First-principles data

crystal  space group  system  functional  remark  result
surface decomposition of SiF<sub>2</sub>I* to SiF<sub>2</sub>* + I* on the Si termination of Mo<sub>3</sub>Si(110)  -  -  optB88-vdW//rev-vdW-DF2  not checked against measurements  reaction energy (each species adsorbed separately) 0.22 eV
reaction of AlH(CH<sub>3</sub>)<sub>2</sub> with N<sub>2</sub>H<sub>4</sub> to form AlH(NH<sub>2</sub>NH)(CH<sub>3</sub>) and CH<sub>4</sub> in the gas phase  -  -  CCSD(T)//ωB97X-D3(BJ)  the same calculation in ωB97M-V missed its lab check on activation energies  activation enthalpy at 298 K (from separated reactants, singlet path) 17.6 kJ/mol
bare Mo(110) surface  -  reaction Mo(cht)(CO)3 → Mo(cht)(CO)2* + CO* (Mo(cht)(CO)3 = tricarbonyl(cycloheptatriene)molybdenum) at a full inhibitor layer of aniline (bound by aniline → C6H6N* + ½ H2; 2.6 per nm²), supercell area 1.54 nm², p<sub>gas</sub> = 10 Pa  transition-state theory on optB88-vdW//r²SCAN+rVV10  not checked against measurements; a higher saddle may lie on the way; from a constrained structure, not a true saddle; its electronic state is in doubt; with estimated vibrations  log10 of the net rate per site in s⁻¹, ignoring competing reactions (150 °C) -18.7; log10 of the net rate per site in s⁻¹, ignoring competing reactions (250 °C) -16.0; log10 of the net rate per site in s⁻¹, ignoring competing reactions (350 °C) -14.5
the gas-phase reaction Ti(NMe2)4 + H2 → TiH(NMe2)3 + HNMe2  -  -  transition-state theory on r²SCAN-D4//PBE0-D3(BJ)  not checked against measurements  log10 of the rate per molecule in s⁻¹ under 100 Pa of the co-reactant (200 °C) -8.4; log10 of the rate per molecule in s⁻¹ under 100 Pa of the co-reactant (300 °C) -6.3; log10 of the rate per molecule in s⁻¹ under 100 Pa of the co-reactant (400 °C) -4.9
gas-phase reaction Lu(OEt)3 → LuH(OEt)2 + MeCHO  -  -  transition-state theory on r²SCAN-D4//PBE0-D3(BJ)  not checked against measurements; the saddle lies below the separated products  log10 of the high-pressure rate constant in s⁻¹ (200 °C) -7.3; log10 of the high-pressure rate constant in s⁻¹ (300 °C) -2.7; log10 of the high-pressure rate constant in s⁻¹ (400 °C) 0.5
gaseous NbO(OH)2⁻  -  singlet, anion of: dihydroxooxoniobium  ωB97X-D3(BJ)  -  Hirshfeld charge on the Nb atom 0.21 e; Hirshfeld charge on the lone O on the central Nb -0.55 e; Hirshfeld charge on each hydroxo ligand -0.33 e
reaction Rh(CH<sub>2</sub>CHCH<sub>2</sub>)<sub>3</sub>(g) + SiH<sub>2</sub>Cl<sub>2</sub>(g) → Rh(CH<sub>2</sub>CHCH<sub>2</sub>)<sub>2</sub>(SiHCl<sub>2</sub>)(g) + CH<sub>3</sub>CHCH<sub>2</sub>(g)  -  -  PW6B95-D3(BJ)//ωB97X-D3(BJ)  not checked against measurements  activation enthalpy at 298 K (from separated reactants, singlet path) 32.5 kJ/mol
splitting of Si(OH)<sub>3</sub>-OAs(OH)<sub>2</sub> (model cluster for arsenic-doped oxide) at its Si–O bond with H<sub>3</sub>PO<sub>4</sub> as the etchant in aqueous medium  -  3 additional explicit water molecules, 1 M etchant, associative pathway, not the lowest path found  r²SCAN-D4/SMD//B3LYP-D4  this method missed its lab check  Gibbs energy barrier at 25 °C (largest rise from the reactants or any minimum reached first) 59.6 kJ/mol
ZB GaN containing 12.5% calcium and 12.5% zirconium (cation basis)  -  cell and ions relaxed to zero stress, single Ga<sub>36</sub>Ca<sub>6</sub>Zr<sub>6</sub>N<sub>48</sub> SQS cell  r²SCAN+rVV10  -  mean Bader charge of Ga 1.62 e; mean Bader charge of Zr 2.26 e; mean Bader charge of Ca 1.44 e; mean Bader charge of N -1.68 e
interstitial Ru atom in porous organosilicate glass (SiCOH) with two methyls per three Si atoms  -  defect charge 0, ensemble average over cells  r2SCAN meta-GGA  not checked against measurements; the glass is a bond-switching model; charge or spin leaves the guest in some cells; an electronic state is unsure; a lower path may be missing; a saddle is unconfirmed  barrier to migrate 10 Å from its lowest site 3.81 eV
Σ9 (221)[1-10] symmetric tilt grain boundary in CsCl-type RuAl doped with interstitial hydrogen  -  segregant areal density 1.25 nm^-2  r2SCAN meta-GGA  not checked against measurements  segregation energy from the same sort of site in bulk RuAl (negative if bound) (most stable site) -0.44 eV
NH<sub>2</sub>- and NH-covered beta-phase Si<sub>3</sub>N<sub>4</sub>(0001) (6.0 and 6.0 per nm², respectively)  -  C atom (in C5H15N2Si; bonded to 3 H and Si) of the adsorbed product of the step N-H* + SiMe2(NMe2)2 → N-SiMe(NMe2)2* + CH4, adsorption density 0.67 nm⁻²  r²SCAN ΔSCF on r²SCAN+rVV10 geometries  its lab check passed, but had no case like this; the product may have lower forms  core-level C 1s binding energy (from the vacuum level of the adsorbate-free surface, calibrated to one measured line) 288.23 eV
adatom of silicon on the Si-terminated (011) facet of RhSi in the MnP structure  -  most stable bulk-truncated termination  DFT (PBEsol)  the same calculation in r2SCAN missed its lab check on pure metals' adatoms  migration barrier (along [100]) 1.41 eV; activation energy of diffusion, formation plus migration (along [100], stoichiometric crystal at 300 °C) 1.94 eV; migration barrier (across [100]) 0.81 eV; activation energy of diffusion, formation plus migration (across [100], stoichiometric crystal at 300 °C) 1.35 eV
OH-terminated amorphous SiO<sub>2</sub> (4.1 OH nm⁻²)  -  reaction [C7H17NO2Si]H* + MoCl5 → [C7H17NO2Si]MoCl4* + HCl at a full inhibitor layer of (3-aminopropyl)triethoxysilane (bound by APTES + H* → SiC7H18NO2* + C2H6O; 1.4 per nm²), 1.45 nm² periodic slab model  r²SCAN+rVV10  an unconfirmed saddle; one patch of a glass that a learned potential made; the slab has a lower form  reacting H-Cl distance at the transition state 1.39 Å; reacting Mo-N distance at the transition state 1.99 Å; reacting N-H distance at the transition state 1.59 Å; reacting Mo-Cl distance at the transition state 2.85 Å
CH<sub>2</sub> adsorbed on silicon (100)-(2×1) with one OH and one H on every dimer, the OH groups lined up on the same side of the row  -  0.85 intact molecules per nm²  r²SCAN+rVV10  not checked against measurements; at best metastable, as a reacted form is lower in r2SCAN+rVV10; a bond of the surface opens  adsorption energy (negative if bound) -1.65 eV
the gas-phase dissociative ionization e⁻ + CClBrI2 → CClBrI + I⁺ + 2 e⁻  -  -  r²SCAN-D4//ωB97X-D3(BJ)  -  thermochemical threshold energy at 0 K 11.78 eV
the gas-phase dissociative electron attachment e⁻ + CF3CH2 → CF3CH + H⁻  -  parent molecule: 2,2,2-trifluoroethyl radical  B2GP-PLYP-D3(BJ)//ωB97X-D3(BJ)  not checked against measurements  thermochemical threshold energy at 0 K 4.24 eV
gaseous H3PO3  -  name: phosphonic acid  CCSD(T)//ωB97X-D3(BJ)  -  vertical ionization energy 11.64 eV
NiCp2 adsorbed on Ni/Si-terminated NiSi(111)  -  -  r²SCAN+rVV10//rev-vdW-DF2  the same calculation in rev-vdW-DF2 missed its lab check  adsorption energy (negative if bound) -1.77 eV; formation energy (against Ni(s), CH4(g) and H2(g)) 12.29 eV
the Σ57 (445)[1-10] symmetric tilt grain boundary in fcc Rh  -  -  r2SCAN meta-GGA  -  shortest Rh-Rh distance 2.50 Å
single tantalum adatom on a bare AlN(10-10) surface  -  -  transition-state theory on r²SCAN+rVV10  this method missed its lab check on barriers; assumes that the spin changes freely along the path  rate per path of hopping in the second easiest direction (25 °C) 8.1e-38 s⁻¹; rate per path of hopping in the second easiest direction (100 °C) 1e-27 s⁻¹; rate per path of hopping in the second easiest direction (250 °C) 3.3e-16 s⁻¹; rate per path of hopping in the second easiest direction (400 °C) 8.1e-10 s⁻¹
interstitial H in amorphous Ga-Zn oxide (Ga:Zn = 1:1)  -  162-atom sample no. 3, Fermi level at the conduction band minimum, against ½H2  DD-PBE0  a learned potential made the glass; the activation energy is too high, to judge by measurements; the highest saddle's energy is only estimated  lowest formation energy plus long-range migration barrier (charge +1) 1.44 eV
reaction Hf(N(CH3)2)N* + H* → HfN* + HN(CH3)2* on Hf/N-terminated HfN(100)  -  -  r²SCAN+rVV10//rev-vdW-DF2  the same calculation in rev-vdW-DF2 missed its lab check; the program warned about an electronic state; the saddle is only one stage's, and another may be higher; DFT didn't follow the whole path  activation barrier from the separately adsorbed reactants 2.07 eV
hexagonal La2O3  P-3m1  F on O's site, in its lowest form at each charge  HSE06 hybrid DFT  unreliable, as a carrier is only weakly bound; not checked against measurements  change in formation energy at a hydrostatic volume change of -1.5% (charge -1, Fermi level at the valence band top) 75 meV; change in formation energy at a hydrostatic volume change of +1.5% (charge -1, Fermi level at the valence band top) -85 meV; change in formation energy at -2% biaxial strain in the (001) plane (charge -1, Fermi level at the valence band top) 185 meV; change in formation energy at +2% biaxial strain in the (001) plane (charge -1, Fermi level at the valence band top) -337 meV; change in formation energy at -1% strain under uniaxial stress along [100] in the most favourable orientation (charge -1, Fermi level at the valence band top) -18 meV; change in formation energy at +1% strain under uniaxial stress along [100] in the most favourable orientation (charge -1, Fermi level at the valence band top) -38 meV